| crystal | system | functional | remark | activation barrier from the separately adsorbed reactants [eV] |
|---|---|---|---|---|
| elementary step hfac* + O* → CF3C(O)CC(CF3)O* + OH* on rhodium(100) | hfac: hexafluoroacetylacetonate | r2SCAN+rVV10//rev-vdW-DF2 | the same calculation in rev-vdW-DF2 missed its lab check; the barrier may be too low, as DFT didn't follow the whole path | 1.28 |
| the reaction IrF6* + H* → IrF5* + HF* on Ir(211) precovered with 5.5 H per nm² | 1.09 nm² cell | r2SCAN+rVV10//rev-vdW-DF2 | the same calculation in rev-vdW-DF2 missed its lab check on clean surfaces' barriers; only an estimate, as no saddle converged | 0.91 |